DFT results

| crystal | case | theory | remark | result |
|---|---|---|---|---|
| amorphous Si3N4 with surface densities of 4.3 NH2 and 4.3 NH per nm² | reaction [C2H3O2]* + MoOF4 → F* + [C2H3O2]MoOF3 at a full inhibitor layer of acetic acid (bound by AcOH + NH2* → C2H3O2* + NH3; 4.3 per nm²), A = 1.16 nm² per cell | rev-vdW-DF2//r2SCAN+rVV10 | not checked against measurements; a higher saddle may lie on the way; an unconfirmed saddle; its edge-sharing tetrahedra may be unusually reactive; one patch of a glass that a learned potential made; the slab has a lower form | apparent barrier (transition state vs. separated reactants) 0.71 eV; activation barrier from the adsorbed state 1.78 eV |
| gas-phase ligand-exchange reaction GeCl4 + SiH2Cl2 → GeHCl3 + SiHCl3 | - | transition-state theory with Eckart tunneling on CCSD(T)//ωB97X-D3(BJ) | not checked against measurements; its basis overbinds saddles with such heavy atoms, so the barrier is probably too low | log10 k at 100 °C (high-pressure limit, k in cm³ molecule⁻¹ s⁻¹) -39.6; log10 k at 200 °C (high-pressure limit, k in cm³ molecule⁻¹ s⁻¹) -34.4; log10 k at 300 °C (high-pressure limit, k in cm³ molecule⁻¹ s⁻¹) -31.0; log10 k at 400 °C (high-pressure limit, k in cm³ molecule⁻¹ s⁻¹) -28.6 |
| TiN (100), bare | reaction [CH3O]* + Mo(NtBu)2(NMe2)2 → NMe2* + [CH3O]Mo(NtBu)2(NMe2) (Mo(NtBu)2(NMe2)2 = bis(tert-butylimido)bis(dimethylamido)molybdenum) at a full inhibitor layer of trimethoxy(propyl)silane (bound by Si(nPr)(OMe)3 → SiC5H13O2* + CH3O*; 1.7 per nm²), A = 1.78 nm² per cell | rev-vdW-DF2//r2SCAN+rVV10 | not checked against measurements; a higher saddle may lie on the way; an unconfirmed saddle; its electronic state is in doubt | activation barrier from the adsorbed state 2.02 eV |
| BH3 on amorphous SiO2 with 4.1 OH/nm² | 0.69 intact molecules per nm² | r2SCAN+rVV10 | one small patch, and a learned potential made the glass; the surface is metastable, as it has a lower form; at best metastable, as a reacted form is lower in r2SCAN+rVV10 | E_def,surf 0.20 eV; ΔE_def of the adsorbate 0.54 eV; adsorbate-surface interaction energy E_int at the adsorbed geometry -1.77 eV; nonlocal vdW term of the adsorption energy -0.10 eV; change in vibrational zero-point energy (ZPE) due to adsorption 0.15 eV; maximum adsorbate vibrational wavenumber (harmonic approximation) 2579 cm^-1 |
| ZnH⁻ + SiH3 channel of dissociative attachment to ZnH(SiH3) in the gas phase | - | r2SCAN-D4//ωB97X-D3(BJ) | not checked against measurements | 0 K thermochemical limit for the reaction 2.03 eV |
| aqueous cleavage of the Si-H bond of Si(SiH3)3-H (a cluster model of silicon) by HF2⁻ with NH4⁺ | extra explicit H2O: 3, etchant: 1 mol/L, preassociated, mechanism: associative | ωB97M-V/C-PCM//B3LYP-D4 | this method missed its lab check; the change with temperature is unreliable | log₁₀(k_TST/s⁻¹) per bond (80 °C, [preassociated etchant] = 1 M) -2.5 |
| monoclinic hafnium oxide | F-for-O substitution, three-coordinate oxygen site, charge state -1, defect density 1 × 10^20 cm^-3, without electron-phonon scattering, unit cell with a < b < c | r2SCAN + T-matrix and Boltzmann transport | this method missed its lab check on dopants that give free carriers; the defect's scattering is probably a little low; the change in the bonds probably reaches beyond the atoms calculated; the host's anharmonic force constants fit less well than usual; sensitive to a small gap between the defect's levels | κL along a at room temperature 11.3 W m⁻¹ K⁻¹; phonon thermal conductivity in the b direction at room temperature 12.4 W m⁻¹ K⁻¹; κph (⊥ ab, T = 300 K) 9.75 W m⁻¹ K⁻¹ |
| aqueous equilibrium C10H18N2O8²⁺ ⇌ C10H17N2O8⁺ + H⁺ | ligand, in any protonation state: ethylenediaminetetraacetate | ωB97M-V/C-PCM//B3LYP-D4 with no outer waters and a literature proton hydration energy | the same calculation in ωB97M-V/SMD missed its lab check | pK_a at 25 °C -6.7 |
| zinc oxide (ZnO) | Ru-for-Zn substitution, charge +1, spin 5/2, about C3v symmetry, nucleus: Ru with 4 O at 2.04 to 2.05 Å, part of the defect and with the most spin | HSE06 hybrid DFT | - | spin density integrated over the atom's Voronoi cell 3.785 electrons; integrated s spin density inside the atomic PAW sphere 0.008 electrons; local p-channel spin population (PAW-sphere projection) 0.049 electrons; d-orbital spin population in the atom's PAW sphere 3.466 electrons; Nf↑ − Nf↓ in the atom's PAW sphere 0.002 electrons |
| gas-phase conversion of VOCl3 to VO(SiH3)Cl2 via silylation by SiH4 with release of HCl | - | PBE0-D3(BJ)//ωB97X-D3(BJ) | not checked against measurements; a species has a lower, rearranged form | ΔrH(298 K) 98.4 kJ mol⁻¹ |
| HBr adsorbed on the clean NiSi(010) surface, indexed in the Pnma setting with b shortest | 0.89 intact molecules per nm² | r2SCAN+rVV10 | the thin slab distorts; the surface is metastable, as it has a lower form; at best metastable, as a reacted form is lower in r2SCAN+rVV10 | d_min(Br_ads-Ni_surf) 2.58 angstrom; maximum change in Br–H bond length upon adsorption 0.016 angstrom |
| wz-AlN:Mg,Ti with 16.7% Mg and 16.7% Ti as percentages of all cation sites | (0001)-oriented film at -1% biaxial strain, single Al32Mg8Ti8N48 special quasirandom structure | r2SCAN+rVV10 | - | average Born effective charge of N perpendicular to the c axis -2.64 e; average Born effective charge of N along the c axis -2.80 e |